Crystal; Case; Functional; Remark; C_Q(¹¹⁵In) [MHz]
non-crystalline In–Ga–Zn oxide with [In]:[Ga]:[Zn] = 5:1:3; "In atom (bonded to 5 O; 3.08 Å from the defect) at interstitial H (charge -1; as a hydroxyl; nearest metals Zn at 2.6 Å, In at 2.6 Å, Ga at 2.6 Å, Zn at 2.6 Å and Ga at 2.7 Å)"; HSE06 on r2SCAN geometries; "such values missed their lab check, which had only other elements; a learned potential made the glass; it may ionize in a larger cell; metals trap two of the electrons, and in HSE06 such forms are almost never as stable as charge +1; includes a lasting rearrangement of the glass"; -180